Calculated properties

At the DFT (r2SCAN) level, Li3Sr3Cd in Imm2, orthorhombic shows an rms Fermi velocity of 4.93 10⁵ m/s, a ħω_p,a of 3.17 eV, a Drude plasma frequency for E ∥ b of 3.79 eV and a plasma energy along the c direction of 3.45 eV.
According to DFT (r2SCAN), Ni5GaAl2 in Cmmm has an rms Fermi velocity of 3.78 10⁵ m/s, a ħω_p,a of 4.39 eV, a Drude plasma frequency for E ∥ b of 3.61 eV and a plasma energy along the c direction of 3.88 eV.
At the DFT (r2SCAN) level, Y5Cd4Al in P4/mmm, tetragonal shows an rms Fermi velocity of 3.82 10⁵ m/s, a ħω_p,a of 3.48 eV, a Drude plasma frequency for E ∥ b of 3.48 eV and a plasma energy along the c direction of 2.49 eV.
At the DFT (r2SCAN) level, L11 NiCu in R-3m shows an rms Fermi velocity of 4.94 10⁵ m/s, a ħω_p,a of 5.92 eV, a Drude plasma frequency for E ∥ b of 5.92 eV and a plasma energy along the c direction of 5.25 eV.
According to DFT (r2SCAN), ZrTe2 in P-3m1, trigonal has an rms Fermi velocity of 4.95 10⁵ m/s, a ħω_p,a of 2.64 eV, a Drude plasma frequency for E ∥ b of 2.64 eV and a plasma energy along the c direction of 1.53 eV.
At the DFT (r2SCAN) level, SrAl2H2 in P-3m1, trigonal shows an rms Fermi velocity of 5.03 10⁵ m/s, a ħω_p,a of 1.47 eV, a Drude plasma frequency for E ∥ b of 1.47 eV and a plasma energy along the c direction of 1.17 eV.
According to DFT (r2SCAN), BiSb4Te7 in P-3m1 has an rms Fermi velocity of 5.30 10⁵ m/s, a ħω_p,a of 3.56 eV, a Drude plasma frequency for E ∥ b of 3.56 eV, a plasma energy along the c direction of 2.38 eV and an average plasma frequency parallel to the layers calculated with r2SCAN of 3.56 eV.
At the DFT (r2SCAN) level, ordered Hf0.25Ti0.75N in Cmmm, orthorhombic shows an rms Fermi velocity of 6.61 10⁵ m/s, a ħω_p,a of 6.61 eV, a Drude plasma frequency for E ∥ b of 6.85 eV and a plasma energy along the c direction of 6.95 eV.